Simulation summary

Compound & Symmetry & Case & Functional & Result \\
\hline
YAu₂Si₂ & I4/mmm & +6.75% shear, axes [110] and [001] & HSE06 & N(E) within ~0.2 eV of E_F 0.203 states/eV per atom; E_strain 18.77 meV atom⁻¹; shearing stress (τ) 4.812 GPa \\
CaHf2Pt2 & I4/mmm & - & r2SCAN & N(E) within ~0.2 eV of E_F 0.478 states/eV per atom \\
HfPt₅Al₄ & P4/mmm & - & r2SCAN+SOC & N(E) within ~0.2 eV of E_F 0.401 states/eV per atom \\
RhPd & P4/mmm & - & LDA & N(E) within ~0.2 eV of E_F 1.689 states/eV per atom; average v_F 3.570 10⁵ m/s; intraband plasma frequency ω_p (isotropic average) 8.027 eV; in-plane Drude plasma frequency 7.995 eV; unscreened plasma frequency along c 8.090 eV; (ρλ)_avg over directions 3.867 10⁻¹⁶ Ω m² \\
PtAl3 & Pm-3m & - & TPSS & N(E) within ~0.2 eV of E_F 0.439 states/eV per atom; average v_F 6.838 10⁵ m/s \\
MgLaIrGe₂ & I-4m2 & - & r2SCAN & N(E) within ~0.2 eV of E_F 0.429 states/eV per atom; intraband plasma frequency ω_p (isotropic average) 3.319 eV; in-plane Drude plasma frequency 3.310 eV; unscreened plasma frequency along c 3.337 eV; (ρλ)_avg over directions 21.98 10⁻¹⁶ Ω m²; product of resistivity and electron mean free path in the ab plane 22.38 10⁻¹⁶ Ω m² \\
NiPtH₆ & R-3 & - & TASK & N(E) within ~0.2 eV of E_F 0.145 states/eV per atom \\
YTi2N3 & I4/mmm & at 4.5 GPa & r2SCAN & N(E) within ~0.2 eV of E_F 0.393 states/eV per atom \\
La₂Sc₃P₄As & Imm2 & - & MN15-L & N(E) within ~0.2 eV of E_F 0.078 states/eV per atom \\
ScRuGa & P-62m & - & PBEsol & N(E) within ~0.2 eV of E_F 0.561 states/eV per atom; G_H 60.24 GPa; Young's modulus (Voigt–Reuss–Hill average) 159.5 GPa; C11 239.6 GPa; C12 130.3 GPa; C13 104.5 GPa \\
Ru₂CuAl₃ & P4/mmm & - & rSCAN & N(E) within ~0.2 eV of E_F 0.312 states/eV per atom \\
SrIn₄ & I4/mmm & - & BEEF-vdW & N(E) within ~0.2 eV of E_F 0.322 states/eV per atom \\
Ti₂O & Pnnm & - & HSE06 & N(E) within ~0.2 eV of E_F 0.231 states/eV per atom \\
CoB & P6₃/mmc & lattice parameters set to IrB values & optB88-vdW & N(E) within ~0.2 eV of E_F 0.324 states/eV per atom; average v_F 3.564 10⁵ m/s; maximum local spin moment 0.000 μB \\
Fe₂CoPb & F-43m & - & AM05 & N(E) within ~0.2 eV of E_F 0.814 states/eV per atom; average v_F 3.036 10⁵ m/s; spin polarization ratio near the Fermi energy -38.49 %; maximum local spin moment 2.720 μB \\
TiNb₂Ga & P4/mmm & - & vdW-DF-cx & N(E) within ~0.2 eV of E_F 0.982 states/eV per atom \\